Calculated properties

[r²SCAN+rVV10] tungsten molybdenum selenide (WMoSe4) [#187]: E_f = -0.68 eV/atom